First-principles data

Compound & Space group & Theory & Result \\
\hline
Ca3Pt2Si4 & C2/m & r²SCAN & resistivity times mean free path along worst axis 116 ×10⁻¹⁶ Ω m² \\
NaAgGeF6 & P-31c & r²SCAN & mean electron effective mass 0.57 electron masses \\
SrCaCuS3 & Cmcm & r²SCAN & states at the Fermi level 0.38 per eV per atom \\
C14H15NO5S & Cc & r²SCAN+rVV10 & hole mass (normal to the bc plane) 1.9 m_e; hole mass (along c) 7.2 m_e \\